Calculated properties

When GeSn9 (R3m) (+1.5% biaxial strain in the (0001) plane) is calculated with SevenNet-l3i5 (machine-learned potential), the V/N is 35 Å³ per atom.
When Hf₃Al₂B₄ (No. 155) (under uniaxial strain of +0.8% in the [11̄00] direction) is calculated with r2SCAN, the lowest zone-centre optic mode frequency (negative when imaginary) is 113.5 cm-1.
When ScNb₂B₄ (No. 71) is calculated with PBEsol+DMFT, the maximum PM-phase persistent d-shell moment is 0.000 Bohr magnetons, the max. d-shell μ_inst is 1.686 Bohr magnetons and the mass enhancement factor is 1.049.
When Al₅Sb₂As₃ (No. 8) is calculated with r2SCAN, the lattice parameter a is 13.79 Å, the b-axis lattice constant is 4.157 Å, the lattice constant c is 10.17 Å, the mass density is 3.952 g cm⁻³, the average nearest-neighbor distance is 2.501 Å and the β (conventional cell) is 119.6 degrees.